## tetragonal FeCaSrBaO6 in P4_2/mmc
PBEsol results
energy of formation: -2.23 eV/atom

## rhombohedral Al2In2ScSb5 in R3m
PBEsol results
energy of formation: -0.13 eV/atom

## Pt10GaPb in Pmmm
r²SCAN+rVV10 results
energy of formation: -0.16 eV/atom

## Pb2HgSTeSe in Cm
rVV10 results
remark: doubtful: it includes the strain energy of another functional's geometry
energy of formation: -0.31 eV/atom

## VWS3Se in P3m1
HSE06+D3(BJ) results
energy of formation: -0.98 eV/atom

## triclinic C36H30Se6 in P-1
r²SCAN+D3(BJ) results
energy of formation: 0.04 eV/atom

## tetragonal Al2AsBi in I-42d
BEEF-vdW results
remark: doubtful: it includes the strain energy of another functional's geometry
energy of formation: -0.15 eV/atom

## trigonal Sn2CuNi8Pd in P3m1
AM05 results
remark: doubtful: it includes the strain energy of another functional's geometry
energy of formation: -0.05 eV/atom

## Pb3Zn3Se4Te2 in P3m1
r²SCAN+D3(BJ) results
remark: doubtful: it includes the strain energy of another functional's geometry
energy of formation: -0.49 eV/atom

## tetragonal Pt2RhFe5 in I4/mmm
MS-PBEl results
remark: doubtful: it includes the strain energy of another functional's geometry
energy of formation: -0.16 eV/atom

## hexagonal IrMnP in P-62m
rMS-RPBEl results
remark: doubtful: it includes the strain energy of another functional's geometry
energy of formation: -0.48 eV/atom

## orthorhombic ordered MgS0.6Te0.4 in Immm
PBEsol results
energy of formation: -1.17 eV/atom

## trigonal ordered MoReS3.5Se0.5 in P3m1
r²SCAN+D3(BJ) results
energy of formation: -0.71 eV/atom

## Zr6FeSb2 in P-62m
AM05 results
remark: doubtful: it includes the strain energy of another functional's geometry
energy of formation: -0.57 eV/atom

## orthorhombic MgPb2S3 in Amm2
SevenNet-0 (machine-learned potential) results
energy of formation: -0.71 eV/atom

## monoclinic TaCsBr6 in C2/m
HSE06 results
energy of formation: -1.36 eV/atom

## Sr4MgZn3 in I4/mmm
PET-OMAD-S (machine-learned potential) results
energy of formation: -0.12 eV/atom

## AgCuS in Pnma
r2SCAN results
remark: doubtful: it includes the strain energy of another functional's geometry
energy of formation: -0.18 eV/atom

## rhombohedral Re2Ba6N6O in R-3
LDA results
remark: doubtful: it includes the strain energy of another functional's geometry
energy of formation: -1.18 eV/atom

## tetragonal Ta2CaO6 in P4/mmm
revTPSS results
energy of formation: -2.93 eV/atom

## orthorhombic ordered TiPdGe0.5Si0.5 in Pmc2_1
PET-OMat-S (machine-learned potential) results
energy of formation: -0.77 eV/atom

## tetragonal AuMo2 in I4/mmm
PET-OMat-S (machine-learned potential) results
energy of formation: 0.24 eV/atom

## monoclinic Pd5Mn3 in P2/m
HSE06 results
remark: doubtful: it includes the strain energy of another functional's geometry
energy of formation: -0.61 eV/atom

## monoclinic ordered Cs0.75Rb0.25GaH in Pm
SevenNet-0 (machine-learned potential) results
energy of formation: -0.30 eV/atom

## HfScZn4 in P63mc
r2SCAN results
energy of formation: -0.29 eV/atom

## tetragonal CdSnTeSe in P4/mmm
MS-B86bl results
remark: doubtful: it includes the strain energy of another functional's geometry
energy of formation: -0.29 eV/atom

## YNiAg in Pmma
MACE-MPA-0 (machine-learned potential) results
energy of formation: -0.32 eV/atom

## orthorhombic CuMg3O4 in Cmmm
HSE06 results
remark: doubtful: it includes the strain energy of another functional's geometry
energy of formation: -2.23 eV/atom

## trigonal VMg2O3 in P-3m1
RPA@r²SCAN results
remark: doubtful: a missing or small moment may come from starting with too little spin, or none
energy of formation: -2.62 eV/atom

## orthorhombic SnCoCuAg in Pmmm
r2SCAN results
energy of formation: 0.28 eV/atom

## trigonal V5Sr5O14 in P-3m1
PBE+U results
energy of formation: -2.85 eV/atom

## trigonal InScS2 in P-3m1
r2SCAN results
energy of formation: -1.48 eV/atom